First-principles data

Formula & Case & Functional & Remark & Result \\
\hline
Al(N(CH3)2)(Me-amd)* → Al(N(CH3)2)* + Me-amd* on the Al/Sc-terminated Al3Sc(111) surface & Me-amd: N,N'-dimethylacetamidinate & rev-vdW-DF2 & DFT didn't follow the whole path & d_TS(Al-N), breaking bond 2.78 Å; magnitude of the imaginary frequency at the transition state in the rigid-slab approximation 58 cm⁻¹; net Bader charge of the adsorbate at the transition state -1.13 e; E_ZPE(TS) − E_ZPE(IS) -0.02 eV \\
Al–ligand bond cleavage on Al-terminated Al3Ta(110) (Al(N(CH3)2)I* → AlI* + N(CH3)2*) & - & rev-vdW-DF2 & - & d_TS(Al-N), breaking bond 3.00 Å; magnitude of the imaginary frequency at the transition state in the rigid-slab approximation 187 cm⁻¹; E_ZPE(TS) − E_ZPE(IS) -0.04 eV \\